{"compound": "orthorhombic LaAuZn2Al", "space_group": "Imm2", "method": "r²SCAN", "volume per atom [A^3/atom]": 20.3}
{"compound": "wolframite-type ScTaO4", "space_group": "P2/c", "system": "-1% uniaxial strain along [010]", "method": "HSE12s+SOC", "calculated band-gap energy [eV]": 6.21}
{"compound": "monoclinic InGaB3Sb5", "space_group": "Cm", "method": "MACE-MPA-0 (machine-learned potential)", "volume per atom [A^3/atom]": 23.2}
{"compound": "triclinic ordered CuAl0.5Ga0.5S0.5Te1.5", "space_group": "P1", "method": "r²SCAN", "average distance from Ga to its 4 nearest neighbors [Å]": 2.563}
{"compound": "monoclinic La2B2O4SeS", "space_group": "Cm", "method": "SevenNet-0 (machine-learned potential)", "incompressibility [GPa]": 45}
{"compound": "tetragonal SrCu2O2", "space_group": "I41/amd", "system": "+2% [001] uniaxial strain, lateral dimensions fixed", "method": "PBEsol", "lowest optical phonon frequency at Γ (imaginary shown as negative) [cm-1]": 53.69, "mean electronic dielectric constant ε∞": 6.170, "n∞ (orientational average)": 2.484, "Δn (ne − no)": -0.105}
{"compound": "SiGe2P3", "space_group": "P-1", "method": "r²SCAN+rVV10", "remark": "doubtful: it includes the strain energy of another functional's geometry", "E_mix (ref. SiP and GeP, both R-3m) [meV atom⁻¹]": 1.198}
{"compound": "monoclinic ordered Cd0.75Hg0.25F2", "space_group": "Pm", "method": "PBEsol", "εs": 13.4}
{"compound": "tetragonal LaNiSiN", "space_group": "P4/nmm", "method": "r²SCAN", "cell parameter a [Å]": 3.826, "c-axis length [Å]": 8.320, "crystallographic density Dx [g/cm³]": 6.536, "nearest-neighbor distance averaged over all atoms [Å]": 2.077}
{"compound": "IrPdCuGa", "space_group": "F-43m", "system": "at 2.5 GPa", "method": "optB88-vdW", "mean density of states in a window of roughly ±0.2 eV centred on EF [states/eV per atom]": 0.364, "average vF [10⁵ m/s]": 5.521}
{"compound": "trigonal Ag3PO4", "space_group": "P-3m1", "system": "uniaxial strain ∥ [11-20]: -0.5%", "method": "HSE06", "cell parameter a [Å]": 6.838, "c-axis length [Å]": 5.759, "crystallographic density Dx [g/cm³]": 5.984, "nearest-neighbor distance averaged over all atoms [Å]": 1.811, "shortest Ag nearest-neighbour distance [Å]": 2.250, "distance from Ag to its farthest first-shell neighbor [Å]": 2.691, "experiment": "unstrained Ag3PO4 (cubic, P-43n): density = 6.37 g/cm³ (298 K)"}
{"compound": "monoclinic VPtGe", "space_group": "P21/m", "method": "r²SCAN", "E_form [eV/atom]": -0.44}
{"compound": "Rb2YScSe3S", "space_group": "Pm", "method": "PBEsol", "E_form [eV/atom]": -1.72}
{"compound": "orthorhombic IrAg3", "space_group": "Cmmm", "system": "at the lattice parameters of IrRh3", "method": "r²SCAN", "mean density of states in a window of roughly ±0.2 eV centred on EF [states/eV per atom]": 0.560, "average vF [10⁵ m/s]": 5.140, "polarization-averaged intraband plasma energy [eV]": 6.547, "bulk resistivity × MFP, directional mean [10⁻¹⁶ Ω m²]": 8.057}
{"compound": "orthorhombic Ag3Sn", "system": "uniaxial strain ∥ [010]: -1.5%", "method": "HISS", "strain-induced change in total energy [meV atom⁻¹]": 1.177, "σ (uniaxial, tension positive) [GPa]": -1.420}
{"compound": "tetragonal LaAgTe", "space_group": "P4/nmm", "system": "uniaxial strain ∥ [100]: -1.5%", "method": "PET-MAD-S 1.6 (machine-learned potential)", "lowest optical phonon frequency at Γ (imaginary shown as negative) [cm-1]": 33.66}